Computed values

When Br incorporated on the Te sublattice (site 2 of 3) in ordered In0.8Ga0.2Te in R-3m, rhombohedral (20% Br) is calculated with DFT (PBE), the lattice parameter a is 4.346 angstrom, the c-axis length is 57.42 angstrom, the avg. dopant–NN distance (6 neighbors) is 3.272 angstrom and the relative change in volume per atom is 4.201 %.
We ran PBE0@PBE on a 2D sheet of ordered W0.5Mo0.5O3 in Pmc21, orthorhombic (1 layer) and found that its theoretical smallest direct gap is 4.383 eV.
When NiMoP2 in P63/mmc, hexagonal is calculated with DFT (PBE), the average DOS within approximately ±0.4 eV of the Fermi level is 0.322 states/eV per atom.
When the (100) surface plane of yttrium nickel borocarbide (YNi2B2C) in I4/mmm, tetragonal (3.5 Å film) is calculated with rev-vdW-DF2, the electron work function is 4.56 eV.
We ran WC on InGa2Al2As2P3 in Cm (remark: doubtful: it includes the strain energy of another functional's geometry) and found that its E_mix (ref. InGa2Al2As5 and InGa2Al2P5, both Cm) is 2.974 meV per atom.
When GeSi4C in Cm, monoclinic is calculated with DFT (PBE), the heat of formation is 0.19 eV atom⁻¹.
When In4AlGaAs4Sb2 in C2, monoclinic is calculated with DFT (PBEsol), the theoretical VBM–CBM gap is 0.00 eV.
We ran PBE+D3(BJ) on a neutral W vacancy (site 2 of 3) in NbW3S4Se4 in P3m1, trigonal (36-atom cell) and found that its average DOS within approximately ±0.4 eV of the Fermi level is 0.376 states/eV per atom.
We ran DFT (PBE) on TiVGe2Si2(110) in F222, orthorhombic (4.2 Å film) and found that its electron work function is 4.54 eV.
We ran PBE+D3(BJ) on the (100) surface plane of lithium orthoantimonate (Li3SbO4) in I4/mmm, tetragonal (10.4 Å film) (remark: doubtful: it includes the strain energy of another functional's geometry) and found that its surface energy per unit area is 0.98 J/m^2.
When W incorporated on the Nb sublattice in niobium(V) oxide (Nb2O5) in Pbam, orthorhombic (1 in 8) is calculated with DFT-LDA (remark: doubtful: it includes the strain energy of another functional's geometry), the substitution energy E_sub is 2.38 eV.
When a sheet of Sb2OS2 in C2/m (1 layer) is calculated with r2SCAN+D3(BJ) (remark: doubtful), the reciprocal of the direction-averaged inverse hole effective mass is 4.776 m_0.